Simulation summary

[LAK ΔSCF on r2SCAN geometries] amorphous indium gallium oxide with an atomic In:Ga ratio of 1:5, Ga atom (neighbours O at 1.88, 1.92, 1.93 and 1.94 Å; H at 1.69 Å; nearest metal Ga at 2.80 Å; 1.69 Å from the defect) at an O vacancy holding one H (charge +1; as H on metal; the missing O was bonded to 4 Ga; nearest metals Ga at 1.9 Å, Ga at 2.1 Å, Ga at 2.5 Å, Ga at 2.7 Å and Ga at 3.0 Å) (remark: not checked against measurements; a learned potential made the glass; the structure isn't a minimum in HSE06; includes a lasting rearrangement of the glass; without the cell's charged background, about 0.2 eV higher per unit of positive charge): core-level Ga 2p binding-energy shift (relative to its element's mean in the defect-free film) = -0.08 eV
[HSE06 ΔSCF on r2SCAN geometries] amorphous gallium zinc oxide with an atomic Ga:Zn ratio of 5:1, Ga atom (with a share of the trapped electrons; neighbours O at 1.89, 1.90 and 1.93 Å; nearest metal Ga at 2.63 Å; 1.65 Å from the defect) at an O vacancy (charge 0; the missing O was bonded to 3 Ga; nearest metals Ga at 1.6 Å, Ga at 1.7 Å, Ga at 2.3 Å, Ga at 3.2 Å and Ga at 3.3 Å) (remark: not checked against measurements; a learned potential made the glass; includes a lasting rearrangement of the glass): core-level Ga 2p binding-energy shift (relative to its element's mean in the defect-free film) = -0.31 eV
[HSE06 ΔSCF on r2SCAN geometries] amorphous gallium zinc oxide with an atomic Ga:Zn ratio of 2:1, Ga atom (with a share of the trapped electrons; neighbours O at 1.91, 1.96 and 1.99 Å; nearest metal Zn at 2.46 Å; 1.59 Å from the defect) at an O vacancy (charge 0; the missing O was bonded to 2 Ga and 1 Zn; nearest metals Ga at 1.6 Å, Zn at 1.8 Å, Ga at 2.3 Å, Ga at 2.5 Å and Zn at 3.4 Å) (remark: not checked against measurements; a learned potential made the glass): core-level Ga 2p binding-energy shift (relative to its element's mean in the defect-free film) = -0.72 eV